Calculated properties

HSE06 gives monoclinic SrCa2In2N4 (strontium calcium indium nitride) (space group C2/m) a volume of 17.0 Å³ per atom.
r2SCAN predicts that rhombohedral CaNbO3 (calcium niobium oxide) (space group R3c) has a volume of 12.4 Å³ per atom.